Compound; Space group; Functional; Electron effective mass [m_0]
BNH3F3; Pbca; r²SCAN+rVV10; 0.62
ordered Hg0.5Zn0.5Se; P-4m2; r²SCAN+rVV10; 0.05
sodium scandium plutonium selenide (Na3ScPu2Se6); C2/m; r²SCAN+rVV10; 17.00
ScI2Cl; C2/m; r²SCAN+rVV10; 3.50
sodium zinc gallium chloride (NaZn2GaCl6); C2/c; r²SCAN+rVV10; 1.50
calcium silver uranium sulfide (CaAg2US4); Cm; r²SCAN; 5.70
cesium lithium arsenide (Cs2LiAs); Cmcm; r²SCAN+rVV10; 0.24
potassium sodium bismuth fluoride (K2NaBiF6); P2_1/c; r²SCAN; 1.60
potassium silver hydride (KAgH2); I-42d; r²SCAN; 0.44
CsSrSbBr6; P312; r²SCAN+rVV10; 1.10
Ba3ThSe5S2; Imm2; r²SCAN+rVV10; 0.76
mercury thallium telluride (HgTl2Te); R-3m; r²SCAN+rVV10; 0.14
lithium thulium zirconium sulfide (Li3Tm3ZrS8); R-3m; r²SCAN; 0.71
MgAuF6; C2/c; r²SCAN; 3.60
potassium sodium thallium oxide (K2NaTlO3); P2_1/c; r²SCAN; 0.45
CrTeI; P3m1; r²SCAN+rVV10; 0.75